Simulation summary

Calculations on a Cl atom (in BCl2; bonded to B) of reacted BCl3 (split into BCl2 (on C and Si) and Cl (on Si)) on bare 4H-SiC(11-20) (coverage 0.93 per nm²) with r²SCAN ΔSCF on r²SCAN+rVV10 geometries (remark: not checked against measurements; other products may be lower) yield an initial-state term of ΔE_B(Cl 2p3/2) relative to Cl attached to B in BCl3 gas of 0.83 eV.